First-principles data

Task: estimate the DFT (PBE) result for As at the Se position in a sheet of VSe2 (vanadium(IV) selenide) (7.14% As).
Answer: thickness between the outermost atoms 3.224 angstrom, mean dopant–neighbour distance over the 3 closest atoms 2.518 angstrom and relative change in area per atom -0.501 %

Q: What does DFT (r2SCAN) give for Bi substituting for W (site 1 of 2) in a sheet of W2MoS6 (16.7% Bi)?
A: The thickness between the outermost atoms is 3.183 angstrom, the mean dopant–neighbour distance over the 6 closest atoms is 2.683 angstrom and the relative change in area per atom is 6.494 %.

Task: estimate the DFT (PBE) result for a neutral W-on-Se antisite in a sheet of WSe2 (tungsten(IV) selenide) (36-atom cell).
Answer: thickness between the outermost atoms 3.478 angstrom, mean outward displacement of first-shell atoms from the defect site 0.020 angstrom and maximum host-atom displacement 0.092 angstrom

Task: estimate the DFT (PBEsol) result for a neutral Se vacancy (next to 3 Ga) in a sheet of GaInSe2 (under +2% of biaxial strain in its plane, 36-atom cell).
Answer: thickness between the outermost atoms 5.242 angstrom, mean outward displacement of first-shell atoms from the defect site -0.201 angstrom and maximum host-atom displacement 0.228 angstrom

Task: estimate the DFT (PBE) result for a neutral Sb vacancy (site 2 of 2) in a sheet of GeSb2Te4 (GST-124) (28-atom cell).
Answer: thickness between the outermost atoms 11.10 angstrom, mean outward displacement of first-shell atoms from the defect site -0.059 angstrom and maximum host-atom displacement 0.236 angstrom

Task: estimate the DFT (PBEsol) result for a neutral I vacancy in a sheet of Li4OI2 (28-atom cell).
Answer: thickness between the outermost atoms 4.798 angstrom, mean outward displacement of first-shell atoms from the defect site -0.020 angstrom and maximum host-atom displacement 0.059 angstrom

Q: What does DFT (PBE) give for In at the Sn position in a sheet of ZnSnS2 (25% In)?
A: The thickness between the outermost atoms is 5.050 angstrom, the mean dopant–neighbour distance over the 3 closest atoms is 2.607 angstrom and the relative change in area per atom is 0.274 %.

Task: estimate the DFT (PBEsol) result for a 2D form of BiSrTe2F (remark: doubtful: the k-mesh, or the interpolation on it, may be too coarse).
Answer: thickness between the outermost atoms 12.31 angstrom